Simulation summary

Within r2SCAN+rVV10, tetragonal LiMnVF$_{6}$ (P4$_{2}$nm) is found to have an E$_{form}$ of -3.2 eV/atom.
monoclinic TlTeS$_{2}$ (C2/m) was studied in PBE, where its E$_{form}$ equals -0.1 eV/atom.
LaZnSi (I41md) was studied in r2SCAN, where its E$_{form}$ equals -0.7 eV/atom.
Within r2SCAN, rhombohedral NaLi$_{2}$AlH$_{6}$ (R$\bar{3}$) is found to have an E$_{form}$ of -0.3 eV/atom.